Simulation summary

Cd substituting for Zn (site 2 of 3) in BaZn5 (space group Cmcm) (1 in 20) was studied in r²SCAN, where its average DOS within approximately ±0.4 eV of the Fermi level equals 0.381 states/eV per atom. Pb₈Se₅S (space group C2/m) was studied in HISS, where its average DOS within approximately ±0.4 eV of the Fermi level equals 0.289 states/eV per atom.